Q: What does r2SCAN+rVV10 give for Ac6IrO12 (R-3)?
A: The calculated density is 8.75 g cm⁻³, the formation energy with respect to competing phases is 15 meV atom⁻¹ and the energy of cohesion is 6.49 eV atom⁻¹.

Task: estimate the r2SCAN+rVV10 result for the (013) surface of Pb2AuI7 (P-1).
Answer: E_surf 0.3 J/m²